* Ni6Zn2C [Fm-3m], Al substituting for Zn, 1 in 8: OFR2 density of states within about 0.4 eV of the Fermi energy 0.386 states/eV per atom